{"compound": "CaRu2Ni3", "space_group": "P6/mmm", "method": "SevenNet-0 (machine-learned potential)", "volume per atom [Å³ per atom]": 14.9}
{"compound": "Cs2LaScCd2S6", "space_group": "Amm2", "system": "2/2 superlattice", "method": "DFT (PBEsol)", "volume per atom [Å³ per atom]": 27.9}
{"compound": "LaCuHgAu", "space_group": "C2/m", "system": "2/2 superlattice", "method": "DFT (r2SCAN)", "volume per atom [Å³ per atom]": 22.6}
{"compound": "BeAlGaTe4", "space_group": "P1", "system": "2/2 superlattice", "method": "DFT (r2SCAN)", "volume per atom [Å³ per atom]": 29.1}
{"compound": "CrFeIrPt", "space_group": "Pmm2", "system": "1/1 superlattice", "method": "DFT (PBEsol)", "remark": "not the ground state; doubtful", "volume per atom [Å³ per atom]": 12.8}
{"compound": "Ba2AlGaSn2H2", "space_group": "P3m1", "system": "1 + 1 superlattice", "method": "PET-MAD-S 1.6 (machine-learned potential)", "volume per atom [Å³ per atom]": 24.2}
{"compound": "La2CoNiCu2Si4", "space_group": "P21/m", "system": "2/2 superlattice", "method": "DFT (r2SCAN)", "volume per atom [Å³ per atom]": 16.5}
{"compound": "Hf3Zr3MnInBi", "space_group": "P3", "system": "2/2 superlattice", "method": "MACE-MPA-0 (machine-learned potential)", "volume per atom [Å³ per atom]": 21.8}
{"compound": "AlGaS2Te", "space_group": "Pmm2", "system": "2 + 2 superlattice", "method": "DFT (PBEsol)", "volume per atom [Å³ per atom]": 25.0}
{"compound": "HfZrB", "space_group": "P2/c", "system": "2/2 superlattice", "method": "DFT (PBEsol)", "volume per atom [Å³ per atom]": 16.1}
{"compound": "In2AsP", "space_group": "P4/mmm", "system": "1 + 1 superlattice", "method": "DFT-LDA", "volume per atom [Å³ per atom]": 21.4}
{"compound": "WNbSe2S2", "space_group": "P-6m2", "system": "2/2 superlattice", "method": "r2SCAN+D3(BJ)", "volume per atom [Å³ per atom]": 19.9}